DFT results

1. Ca4AgZn3 (Pmm2): r2SCAN second-order elastic constant C44 15.4 GPa, second-order elastic constant C55 18.0 GPa, second-order elastic constant C66 23.9 GPa
2. PbBr₃ (C2/m): r2SCAN+rVV10 VB1–VB2 splitting 0.00 eV
3. Ga₂Ir₃Mn (Cmmm): r2SCAN density of states at the Fermi energy including spin-orbit interaction 0.26 per eV per atom
4. ScZnIn2 (P4/mmm): r2SCAN formation energy -0.39 eV per atom
5. Zn₉Co₃Sc (C2/m): r2SCAN volume dependence of the magnetic moment, ∂ln m/∂ln V 1.54, bulk modulus of elasticity 112 GPa
6. CuYCaTe₂S (Cmcm): r2SCAN formation energy -1.50 eV per atom
7. C₈H₅FeNO₂ (P2₁2₁2₁): r2SCAN+rVV10 shifted to the HSE06 gap refractive index n (λ → ∞) 1.77, electronic contribution to the dielectric constant 3.14, refractive index at 589 nm 1.81, long-wavelength birefringence 0.016, Δn(589 nm) 0.023, Abbe number V_d 33
8. IrNi₄Co₄ (C2/m): r2SCAN saturation magnetic polarisation J_s 1.29 T, P(E_F) -69 %
9. RuCr₂V₃ (P4/mmm): r2SCAN ε″ (interband, 3 eV) 31, ε″ (interband, 5 eV) 10
10. ZnAg₄Sr₂ (P2₁/m): r2SCAN average atomic basin volume of strontium from Bader analysis 20.3 Å³, average atomic basin volume of silver from Bader analysis 26.9 Å³, average atomic basin volume of zinc from Bader analysis 22.8 Å³
11. ZnNi₃Ca₂ (P6₃/mmc): r2SCAN formation energy -0.16 eV per atom
12. Au₃Ag₄Pt (C2/m): r2SCAN Drude plasma frequency 7.00 eV, v_F,rms 10.4 ×10⁵ m/s, ρ_0λ product 10.9 ×10⁻¹⁶ Ω m², smallest principal plasma frequency 6.63 eV, ħω_p (max) 7.39 eV, ρλ along the most favorable axis 10.2 ×10⁻¹⁶ Ω m²